DFT results

compound & symmetry & system & method & result \\
\hline
Ti5B4C3 & Cmmm & - & DFT-r2SCAN & crystal density 4.82 g/cm^3; decomposition energy (negative if stable) 189 meV atom⁻¹; cohesive energy E$_{c}$ 6.78 eV atom⁻¹; electronic DOS g(E$_{F}$) 0.25 per eV per atom \\
cubic perovskite SrNbO3 & Pm-3m & (100) surface, another cut & DFT-r2SCAN & E$_{surf}$ 1.43 J/m^2 \\
CaB$_{2}$C$_{16}$ & Cm & - & DFT-r2SCAN & E$_{f}$ -0.08 eV atom⁻¹ \\
(112)-oriented MgCoIn$_{2}$ surface & P4$_{2}$/mnm & treated as non-magnetic & DFT-PBEsol & E$_{surf}$ 1.21 J/m^2 \\